[DFT (r2SCAN)] hexagonal GaO3Y (10-10) (P6_3cm), O termination above YGaO, O and GaO3Y, from the bulk band edges: ionization energy = 5.84 eV
[r²SCAN+rVV10 with HSE06 band edges] CsS2Tm (R-3m), S_i defect, under the most favorable growth conditions for the defect (remark: further charges may be stable): formation energy with Fermi level at valence band top (charge +2) = 0.67 eV, formation energy with Fermi level at valence band top (charge +1) = 1.11 eV, formation energy with Fermi level at valence band top (charge 0) = 1.54 eV, formation energy with Fermi level at valence band top (charge -2) = 7.35 eV
[hybrid DFT (HSE06)] delafossite CuInO2 (R-3m), C on O's site (remark: further charges may be stable): transition level above valence band (0/-1) = 1.03 eV, transition level below conduction band (0/-1) = 0.66 eV
[DFT (r2SCAN)] F3Nb2O2 (001) (C2/c), F termination above O: work function = 3.85 eV
[r²SCAN+rVV10] GdInI6 (C2): nearest neighbours (In–I) = 2.93 Å, nearest neighbours (Gd–I) = 3.05 Å
[DFT (r2SCAN)] Mg0.767Cd0.233CN2 (R-3m), random substitutional alloy: mean nearest neighbour distances (Cd–N) = 2.35 Å, mean nearest neighbour distances (Mg–N) = 2.21 Å
[DFT (r2SCAN)] B2H10LiN2Na (P-1), small electron polaron (remark: no self-trapped carrier was found): trapping energy = 0.00 eV
[r²SCAN with HSE06 band edges] antifluorite dimagnesium germanide, V_Mg defect: transition level above valence band (0/-1) = 0.02 eV, transition level below conduction band (0/-1) = 0.49 eV, transition level above valence band (-1/-2) = 0.09 eV, transition level below conduction band (-1/-2) = 0.43 eV